DFT results

| formula | system | method | remark | trap charge state in equilibrium with EF at Ev of 4H-SiC [e] | most stable charge state when EF lies at the CBM of 4H-SiC [e] |
|---|---|---|---|---|---|
| C on Si's site with added H near the interface of SiO2 on the polar faces of 4H-SiC | 3.8 Å into the 4H-SiC from interface 2, the C face, (000-1), of 4H-SiC against SiO2 | DFT (r2SCAN) | one site in one model; shallow levels aren't counted; the passivant doesn't stay bonded at the defect | 1 | -1 |